{"compound": "the reaction HCOOH* → COOH* + H* on Ru(10-15) precovered with 1.2 dmbd per nm²", "system": "1.69 nm² cell, dmbd: 2,3-dimethylbutadiene", "method": "optB88-vdW//rev-vdW-DF2", "remark": "the same calculation in rev-vdW-DF2 missed its lab check on clean surfaces' barriers; the clean surface was searched harder than the layer; the clean surface's cell may differ in width; the clean surface's value is doubtful", "energy of the transition state less that on the clean surface, both relative to the gas [eV]": 0.22}